Simulation summary

Calculations on c-[CCH2CH2CHCHCHCH2CH]* + O* → c-[CCCH2CH2CHCHCHCH2]* + OH* on Rh(211) with r²SCAN+rVV10//rev-vdW-DF2 (remark: not checked against measurements; the slab's lower magnetic state isn't used) yield a reaction energy E_rxn, non-interacting separate adsorbates of -0.90 eV. Calculations on the reaction BuPO3H2 → C4H10O3P* + H* (by C-H scission; BuPO3H2 = butylphosphonic acid) on bare Cu(111) surface (1.48 nm² periodic slab model) with RPBE//r²SCAN+rVV10 (remark: not checked against measurements) yield a ΔE_rxn (separated reactants → adsorbed products, surface annealed) of 1.43 eV. With r²SCAN+rVV10//rev-vdW-DF2, we obtain for the bond scission of adsorbed Al(CH3)I that gives Al(CH3)* and I* on molybdenum (110) (remark: this method puts whole depositions too far uphill; an adsorbate has partly split; a pose with a barely broken bond is lower) a reaction energy E_rxn, non-interacting separate adsorbates of -0.31 eV. Calculations on the reaction CH2NH* → CH2N* + H* on Mo/N-terminated β-Mo2N(001) with RPBE//rev-vdW-DF2 (remark: not checked against measurements) yield a reaction energy E_rxn, non-interacting separate adsorbates of -0.03 eV. Calculations on the reaction BuSH → SBu* + H* (by S-H scission, opening one of the surface's Si-O bonds; BuSH = butanethiol) on amorphous SiO2 with 4.1 F per nm² (1.45 nm² cell) with r²SCAN+rVV10 (remark: not checked against measurements; one patch of a glass that a learned potential made; the slab has a lower form) yield a ΔEr for forming the adsorbed products from the non-interacting reactants of -0.22 eV. With rev-vdW-DF2, we obtain for the reaction AlCpCl2* → AlCl2* + (Cp)* on Al-terminated θ-CuAl2(001) (remark: this method puts whole depositions too far uphill) a reaction energy E_rxn, non-interacting separate adsorbates of -0.05 eV. Calculations on the reaction RhCl(CO)2* + AlI3* → AlClI3* + Rh(CO)2* on Al/Rh-terminated RhAl(110) with optB88-vdW//rev-vdW-DF2 (remark: this method puts whole depositions too far uphill) yield a reaction energy E_rxn, non-interacting separate adsorbates of -0.39 eV. With rev-vdW-DF2, we obtain for N2* → 2 N* on NH-precovered Ir(111) (7.8 NH/nm²) (periodic surface cell of 1.03 square nanometres) (remark: not checked against measurements; the layer rearranges into a higher form than its reference, and a lower one may exist) a reaction energy E_rxn, non-interacting separate adsorbates of 1.63 eV. Calculations on the reaction Ta((CH3)3CN)(N(CH3)2)2(NH2)* + H* → Ta((CH3)3CN)(N(CH3)2)(NH2)* + HN(CH3)2* on N-terminated ε-TaN(10-11) with RPBE//rev-vdW-DF2 (remark: this method puts whole depositions too far uphill) yield a reaction energy E_rxn, non-interacting separate adsorbates of -1.42 eV. With optB88-vdW//r²SCAN+rVV10, we obtain for the reaction Ru(tmm)(CO)3 → C7H5O3Ru* + H* (by C-H scission; Ru(tmm)(CO)3 = tricarbonyl(trimethylenemethane)ruthenium) at a full inhibitor layer of 2,2,6,6-tetramethyl-3,5-heptanedione (enol) (bound by Hthd → C11H19O2* + ½ H2; 1.9 per nm²) on bare Ru(0001) surface (1.57 nm² periodic slab model) (remark: not checked against measurements; the inhibitors move aside, over an unknown barrier) a ΔEr for forming the adsorbed products from the non-interacting reactants of 1.15 eV. With RPBE//rev-vdW-DF2, we obtain for the reaction N(CH3)2* → CH3NCH2* + H* on Si-terminated ZrSi2(021) (axes c < a < b) (remark: not checked against measurements) a reaction energy E_rxn, non-interacting separate adsorbates of 0.37 eV. Calculations on the reaction P (adatom) + Si (top layer) → P (top layer) + Si (adatom) (an adatom's exchange into the top layer) on bare silicon (001) wafer surface, 2×1 reconstructed (2.36 nm² simulation cell) with RPBE//r²SCAN+rVV10 (remark: not checked against measurements; a bare dimer is flat rather than buckled in some state; the path was followed in a higher electronic state) yield an energy of reaction of 0.54 eV.